Calculated properties

InBP$_{2}$ in P$\bar{4}$m2; BLYP (remark: doubtful: the cell and its end members may not have kept one structure); InP–BP mixing energy (F$\bar{4}$3m endmembers as reference) 392.2 meV atom⁻¹